First-principles data

triclinic Na<sub>2</sub>SiTeO<sub>6</sub> in #2
functional: DD-RSH-CAM with spin-orbit coupling
calculated DD-RSH-CAM direct–fundamental gap difference E<sub>g</sub>,dir − E<sub>g</sub>: 0.08 eV

hexagonal CsMgCl<sub>3</sub> in #194
functional: DD-RSH-CAM with spin-orbit coupling
calculated DD-RSH-CAM direct–fundamental gap difference E<sub>g</sub>,dir − E<sub>g</sub>: 0.00 eV

ZnBeS2 in Pna21
functional: DD-RSH-CAM with spin-orbit coupling
calculated DD-RSH-CAM direct–fundamental gap difference E<sub>g</sub>,dir − E<sub>g</sub>: 0.09 eV

monoclinic GaAlO3 in C2/m
functional: DD-RSH-CAM with spin-orbit coupling
calculated DD-RSH-CAM direct–fundamental gap difference E<sub>g</sub>,dir − E<sub>g</sub>: 0.06 eV